## wurtzite ZnO [P63mc], -2% uniaxial strain along [0001]
GGA-PBEsol results
total energy per atom referenced to zero strain: 2.157 meV atom⁻¹
applied uniaxial stress (σ > 0 for tension): -2.713 GPa

## zinc-blende boron phosphide [#216], -1.2% axial strain in the [111] direction
PET-OMat-S (machine-learned potential) results
total energy per atom referenced to zero strain: 2.099 meV atom⁻¹
applied uniaxial stress (σ > 0 for tension): -4.671 GPa

## trigonal ScAlGaN<sub>3</sub> [#156]
PET-MAD-S 1.6 (machine-learned potential) results
K<sub>0</sub>: 236 GPa

## CoTiAl3 [P3m1]
EAM (force field) results
minimum optical phonon frequency ω<sub>min</sub> at the Γ point (imaginary modes negative): 103.1 cm^-1